Computed values

compound; case; method; remark; binding energy (positive if bound) relative to 2 separate atoms of interstitial H 6.9 Å into the amorphous InGaZn₄O₇, Fermi level at the CBM of amorphous InGaZn₄O₇ [eV]
O vacancy decorated with 2 H atoms near the amorphous Al₂O₃/amorphous InGaZn₄O₇ interface; 1.0 Å into the amorphous InGaZn4O7 from interface 1; HSE; "one site in one model; a lower structure may be missing; not checked against measurements"; -0.64